iron monosilicide (space group No. 191) by LDA -> enthalpy of formation -0.35 eV/atom [experiment: FeSi (P213): formation enthalpy = -18.8 kcal/mol (293 K, aluminium solution calorimetry)]